Calculated properties

## trigonal PdNiAuIn2 (P3m1), (11-20) slab, 8.8 Å film
HSE results
remark: doubtful: it includes the strain energy of another functional's geometry
surface energy: 0.91 J/m2

## RhSn2 (I4/mcm), (101) surface, 10.6 Å film
rev-vdW-DF2 results
remark: doubtful: it includes the strain energy of another functional's geometry
surface energy: 1.03 J/m2

## cubic TaW2Mo (F-43m), (110) slab, 11.2 Å film
DFT-LDA results
remark: doubtful: it includes the strain energy of another functional's geometry
surface energy: 3.46 J/m2

## cubic Ni8N (Fm-3m), (111) slab, 8.2 Å film
MACE-MPA-0 (machine-learned potential) results
surface energy: 2.44 J/m2

## Pt2CuZn (R-3m), (11-20) surface, 5.5 Å film
HSE results
remark: doubtful: it includes the strain energy of another functional's geometry
surface energy: 1.65 J/m2

## hexagonal Ag3Te (P6_3/mmc), (0001) slab, 7.1 Å film
GGA-PBEsol results
surface energy: 0.62 J/m2

## orthorhombic Mg8Au3Bi2 (Cmmm), (010) slab, 7.3 Å film
HSE12s results
remark: doubtful: it includes the strain energy of another functional's geometry
surface energy: 0.61 J/m2

## tetragonal Sr2Pd (I4/mcm), (101) slab, 10.1 Å film
DFT-LDA results
surface energy: 0.72 J/m2

## tetragonal Ir4CuAl5 (P4/mmm), (101) slab, 8.8 Å film
HSE results
remark: doubtful: it includes the strain energy of another functional's geometry
surface energy: 2.91 J/m2

## cubic Mn2CoSb (F-43m), (110) slab, 6.3 Å film
PET-OMat-S (machine-learned potential) results
surface energy: 1.13 J/m2

## cubic PtS2 (Fd-3m), (001) slab, 7.5 Å film
r²SCAN results
surface energy: 0.91 J/m2

## Pd2AuBi4 (R-3m), (10-11) surface, 3.9 Å film
mBEEF results
remark: doubtful: it includes the strain energy of another functional's geometry
surface energy: 0.30 J/m2

## trigonal Zr3RuRh2 (P-3m1), (10-10) slab, 8.0 Å film
PET-OMAD-S (machine-learned potential) results
surface energy: 1.75 J/m2

## monoclinic Pt6Ni5Al (C2/m), (100) slab, 6.5 Å film
BEEF-vdW results
remark: doubtful: it includes the strain energy of another functional's geometry
surface energy: 1.57 J/m2

## tetragonal MgCdZn2O4 (I-4m2), (100) slab, 6.6 Å film
GGA-PBEsol results
surface energy: 0.66 J/m2

## Mn4RhCo3 (I4/mmm), (100) surface, 10.1 Å film
r²SCAN results
surface energy: 2.24 J/m2

## monoclinic MgY2F8 (C2/m), (001) slab, 8.6 Å film
r²SCAN results
surface energy: 0.78 J/m2

## orthorhombic YAsS (Pnma), (010) slab, 7.5 Å film
r²SCAN results
surface energy: 0.93 J/m2

## hexagonal Mg4Pt2InAl (P-6m2), (11-20) slab, 6.7 Å film
r²SCAN results
surface energy: 1.09 J/m2

## tetragonal RhNbO4 (I4_1md), (110) slab, 11.9 Å film
GGA-PBEsol results
surface energy: 1.28 J/m2

## AuCu3-type UPb3, (111) slab, 10.9 Å film
PET-OMat-S (machine-learned potential) results
remark: not the ground state
surface energy: 0.41 J/m2

## tetragonal Hf5N4 (I4/m), (001) slab, 9.1 Å film
r2SCAN+SOC results
remark: doubtful: it includes the strain energy of another functional's geometry
surface energy: 1.66 J/m2

## orthorhombic Ag2HgGeS2Se2 (Fmm2), (110) slab, 8.6 Å film
PET-MAD-S 1.6 (machine-learned potential) results
surface energy: 0.49 J/m2

## tetragonal Nb2Pt (I4/mcm), (101) slab, 10.0 Å film
r²SCAN results
surface energy: 2.48 J/m2